Computed values

PNS2 [C2] | DFT-HSE06 | computed energy gap 2.9 eV